Calculated properties

r2SCAN+rVV10 gives a Mo(110) coating on LaOBr(001) an interface spacing of 2.41 Å. r2SCAN+rVV10 predicts that an Ir(111) coating on YF3(001) has an interface spacing of 2.23 Å. r2SCAN+rVV10 predicts that Ta(110) on Li-ended LiAlO2(101) (γ-LiAlO2 structure) has an interface spacing of 1.95 Å. r2SCAN+rVV10 gives Ag(111) on La2SiO5(−101) (X1 oxyorthosilicate structure) an interface spacing of 2.16 Å. r2SCAN+rVV10 gives a Pb(111) coating on LaInO3(100) an interface spacing of 2.28 Å. r2SCAN+rVV10 predicts that an Al(111) coating on LiCl(110) has an interface spacing of 2.93 Å. r2SCAN+rVV10 gives Mg(0001) on SrF2(111) (fluorite structure) an interface spacing of 2.49 Å. r2SCAN+rVV10 gives an Ag(001) coating on NaF(110) an interface spacing of 2.59 Å.